DFT results

Si dangling bond (three C back bonds) near the interface of SiO2 with the polar faces of 4H-SiC, 0.8 Å into the 4H-SiC from interface 1, the Si face, (0001), of 4H-SiC against SiO2, total charge +1, reaction: Si-F → bare Si + F in a nearby bond by HISS + transition-state theory with a kT/h prefactor (remark: one path at one site in one model; the bonds that change differ from those named; an end point may not be fully relaxed; not checked against measurements) => log10 of the reverse rate per second at 125 °C -13.0, log10 of the reverse rate per second at 400 °C -2.2